According to r2SCAN, an O atom (bonded to 2 In and 1 Ga; 2.70 Å from the defect) at interstitial H (charge +1; as a hydroxyl; nearest metals In at 2.6 Å, Ga at 2.7 Å, Zn at 2.7 Å, Zn at 2.8 Å and Ga at 3.0 Å) in amorphous InGaZnO4 (remark: such values missed their lab check; a learned potential made the glass) has a ¹⁷O quadrupolar coupling constant C_Q of 4.92 MHz and an asymmetry parameter η of the electric field gradient tensor of 0.53.
According to transition-state theory on rev-vdW-DF2//r²SCAN+rVV10 (no better than guessing on published processes), the initial uptake of bis(ethylcyclopentadienyl)ruthenium after the inhibitor bis(dimethylamino)dimethylsilane (100 Pa; a full layer wherever it stays) on bare Cu(111) versus methylated amorphous SiO2 (a model of SiOCH), with 2.8 Si-CH3 and 1.4 OH per nm² (precursor at 10 Pa) (remark: this method missed its lab check on sticking probabilities; first steps on ideal surfaces, not a film's selectivity; one patch of a glass that a learned potential made; the limits are for a further step that takes 1 s or no time; the slab may have a lower form; this approach missed its lab check on selectivity; uptake on Cu(111) may be too high; uptake on SiOCH may be too high) has a log10 uptake-rate ratio, Cu(111) over SiOCH, at 150 °C (lower bound) of 21.1, a log10 uptake-rate ratio, Cu(111) over SiOCH, at 250 °C (lower bound) of 16.1, a log10 uptake-rate ratio, Cu(111) over SiOCH, at 350 °C (lower bound) of 13.0, an upper limit of log10(R_Cu(111)/R_SiOCH) for uptake at 150 °C of 23.3, an upper limit of log10(R_Cu(111)/R_SiOCH) for uptake at 250 °C of 17.9 and an upper limit of log10(R_Cu(111)/R_SiOCH) for uptake at 350 °C of 14.4.
At the rev-vdW-DF2 level, Al(C2H5)3 adsorbed on Al-terminated θ-CuAl2(001) precovered with 4.1 C2H5 per nm² (1.46 nm² cell) (remark: the surface itself rearranges) shows a total net Bader charge summed over the adsorbate atoms of -0.01 e, a Δφ on adsorption of 0.21 eV and a wavenumber of the stiffest harmonic adsorbate mode of 2995 1/cm.
According to optB88-vdW//rev-vdW-DF2, the reaction Al(CH3)3I* + TiI3* → Al(CH3)2I* + Ti(CH3)I3* on Al-terminated Al3Ti(110) (remark: this method puts whole depositions too far uphill; an adsorbate has partly split) has a reaction energy at infinite separation of the adsorbed species of -0.36 eV.
According to RPBE-D3//r²SCAN+rVV10, BF3 adsorbed on bare anatase TiO2(101) (coverage 0.86 per nm², intact) (remark: not checked against measurements) has an E_ads (negative for stable adsorption) of -0.66 eV.
According to HSE06-D3(BJ)//r²SCAN+rVV10 with a ωB97M-V cluster correction, the reaction Cl* + H* → HCl(g) (recombinative desorption) at neighbouring atoms of two dimers in one row (Si-Cl and Si-H) on otherwise H-covered Si(001)-2×1, with one Ge atom in the nearest like top site that isn't bonded to the site (2.36 nm² cell) (remark: not checked against measurements) has a ΔE(ads. products), pre-desorption reaction energy of 3.19 eV.
According to ωB97M-V without VV10//ωB97X-D3(BJ), gaseous RuCp(CO) (name: carbonyl(cyclopentadienyl)ruthenium) has a net dipole moment of 2.38 D.
According to harmonic transition-state theory on RPBE//rev-vdW-DF2, SiH2OH* dissociation to SiHOH* + H* at the (10-11) surface of ruthenium (remark: the barrier may be far too high, as the path may not begin at the reactant's lowest pose) has a log10(kf/s⁻¹) at 200 °C of 5.8, a log10(kf/s⁻¹) at 300 °C of 6.9, a log10(kf/s⁻¹) at 400 °C of 7.8 and a lg(k_rev/s⁻¹) at 300 °C, site-normalised, unit coverages of 4.6.